First-principles data

r2SCAN meta-GGA run on PuCe4O10 [No. 139] finished: cell volume per atom = 13 Å³/atom
r2SCAN meta-GGA run on Ni2Sc3 [No. 164] finished: cell volume per atom = 18 Å³/atom
r2SCAN meta-GGA run on Al5CuIrSr [No. 44] finished: cell volume per atom = 18 Å³/atom
r2SCAN meta-GGA run on EuLa3O4Cl4 [No. 25] finished: cell volume per atom = 19 Å³/atom